Calculated properties

Cs₂RbTcO₄ in I-42m / vdW-DF2 (remark: doubtful) / hole mass (harmonic mean over directions): 6.512 m_e